At the HSE06 level, Tl2InGaBr6 [R-3] shows a calculated band gap of 2.03 eV.
According to r²SCAN shifted to the HSE06 gap, HgTeO3 [P-1] has an onset of direct absorption at 1 per μm of 3.85 eV, a calculated onset above band gap of 0.29 eV, an onset of direct absorption at 10 per μm of 4.13 eV, a direct absorption at 589 nm of 0.00 per μm and an efficiency of an ideal solar cell 0.5 μm thick by direct absorption of 0.2 %.